{"formula": "rupture of the Si-O bond in Si(OH)3-OCH3, a deposited SiO2 cluster model, by H3PO4 (aq)", "case": "3 further explicit waters, etchant at 1 mol/L, associative path", "xc": "ωB97M-V/C-PCM//B3LYP-D4", "remark": "this method missed its lab check; in ωB97M-V/SMD it lies below a neighboring minimum, so is no barrier from that side", "activation free energy from the separated reactants to the first transition state (Si–O bond formation) at 25 °C [kJ/mol]": 44.9, "free energy at 25 °C of the third activated complex (cleavage of the Si-O bond) with the separated reactants taken as zero [kJ/mol]": 44.4}
{"formula": "the aqueous cleavage of the Ta-N bond of TaO(OH)2-NHTaO(OH)2 (a cluster model of the oxidised surface of a nitride of Ta) by HO2⁻ (keeping its O-O bond)", "case": "3 further explicit waters, etchant at 1 mol/L, a path on which the metal first binds the new group", "xc": "ωB97M-V/SMD//B3LYP-D4", "remark": "this method missed its lab check; includes the metal's uptake of water; the metal may hold too few waters; forms with a further bridge, which can be much lower, were left out", "activation free energy from the separated reactants to the first transition state (Ta–O bond formation) at 25 °C [kJ/mol]": -145.8, "ΔG of the first intermediate (bond unbroken, new non-aqua ligand on the metal) vs. separated reactants at 25 °C [kJ/mol]": -170.1, "G(TS2) − G(separated reactants) for H transfer at 25 °C [kJ/mol]": -158.3, "ΔG(IM2) relative to isolated reactants (bond unbroken, new metal-bound group other than H₂O, T = 25 °C) [kJ/mol]": -192.6, "free-energy change from the separated reactants to the third intermediate at 25 °C (scissile bond intact, incoming non-water group coordinated to the metal) [kJ/mol]": -209.9}
{"formula": "the aqueous cleavage of the Si-N bond of SiF3-NHSiH3 (a cluster model of silicon nitride) by HF2⁻", "case": "6 further explicit waters, etchant at 1 mol/L, associative path", "xc": "PBE0-D3(BJ)/SMD//B3LYP-D4", "remark": "this method missed its lab check; in ωB97M-V/SMD it lies below a neighboring minimum, so is no barrier from that side; the vibrations don't confirm a saddle", "activation free energy from the separated reactants to the first transition state (Si–O bond formation) at 25 °C [kJ/mol]": 32.7}
{"formula": "aqueous cleavage of the Si-C bond of SiF3-C≡CH (a cluster model of a low-k film, as made or after a plasma) by water", "case": "3 further explicit waters, in pure water, associative path", "xc": "ωB97M-V/SMD//B3LYP-D4", "remark": "this method missed its lab check; no saddle was found, so a constrained structure stands in for it; in ωB97M-V/SMD it lies below a neighboring minimum, so is no barrier from that side", "activation free energy from the separated reactants to the first transition state (Si–O bond formation) at 25 °C [kJ/mol]": 17.9}
{"formula": "aqueous oxidation of the Si-Si bond of SiF3-SiH2CH3 (a cluster model of carbon-doped silicon) by H2O2", "case": "3 further explicit waters, etchant at 1 mol/L, multistep oxidation", "xc": "LC-ωPBE-D3(BJ)/SMD//B3LYP-D4", "remark": "this method missed its lab check; in ωB97M-V/SMD it lies below a neighboring minimum, so is no barrier from that side", "Gibbs energy of activation for TS1 measured from the separated reactants (Si-O formation and H transfer, 25 °C) [kJ/mol]": 38.5}
{"formula": "Si-Si bond cleavage in SiH(SiH3)2-SiH3 (a cluster model of silicon) by F⁻ in aqueous solution", "case": "3 further explicit waters, etchant at 1 mol/L, associative path", "xc": "r2SCAN-D4/SMD//B3LYP-D4", "remark": "this method missed its lab check; no saddle was found, so a constrained structure stands in for it; in ωB97M-V/SMD it lies below a neighboring minimum, so is no barrier from that side", "activation free energy from the separated reactants to the first transition state (Si–F bond formation) at 25 °C [kJ/mol]": 59.5, "Gibbs energy change from the separated reactants to transition state 2 (Si–Si bond scission) at 25 °C [kJ/mol]": 112.8}
{"formula": "OH⁻-mediated Si–Ge bond scission in the SiGe model cluster SiF3-Ge(SiH3)3 in water", "case": "3 further explicit waters, etchant at 1 mol/L, associative path", "xc": "r2SCAN-D4/SMD//B3LYP-D4", "remark": "this method missed its lab check; no saddle was found, so a constrained structure stands in for it", "Gibbs energy of activation for TS1 measured from the separated reactants (Si-O formation and H transfer, 25 °C) [kJ/mol]": 33.2}
{"formula": "acid hydrolysis of the Si–O bond in the SiO2 cluster model SiF3-OSiH3 by aqueous H3O⁺", "case": "no further explicit waters, etchant at 1 mol/L, associative path", "xc": "PBE0-D3(BJ)/SMD//B3LYP-D4", "remark": "this method missed its lab check; with so few waters the separated reactants lie too high, so the etchant seems too reactive", "Gibbs energy of activation for TS1 measured from the separated reactants (Si-O formation and H transfer, 25 °C) [kJ/mol]": 110.7, "ΔG(INT) vs. separated reactants (adduct, 25 °C) [kJ/mol]": 70.5, "free energy of the second transition state (Si–O bond breaking and hydrogen transfer) with respect to the isolated reactants at 25 °C [kJ/mol]": 109.9, "Gibbs free energy of the product complex relative to the separated reactants at 25 °C [kJ/mol]": 47.8}